| Formula | Space group | Case | Functional | Remark | Result |
|---|---|---|---|---|---|
| HfC (hafnium monocarbide) | Fm-3m | solute Si atoms, Δμi ≤ 0 and vacancy E_f ≥ 0 as the only bounds on the rich limits, no limits from other compounds | optB86b-vdW on r2SCAN geometries | not checked against measurements | equilibrium activation energy for diffusion by the interstitial mechanism, relative to its most stable site (Hf-rich limit) 6.27 eV; equilibrium activation energy for diffusion by the interstitial mechanism, relative to its most stable site (C-rich limit) 4.85 eV |
| VN (vanadium mononitride) | P-6m2 | solute Re atoms, Δμi ≤ 0 and vacancy E_f ≥ 0 as the only bounds on the rich limits, no limits from other compounds | RPBE on r2SCAN geometries | not checked against measurements; this route is in doubt | equilibrium activation energy for diffusion by the interstitial mechanism, relative to its most stable site (V-rich limit) 11.26 eV; equilibrium activation energy for diffusion by the interstitial mechanism, relative to its most stable site (N-rich limit) 13.21 eV |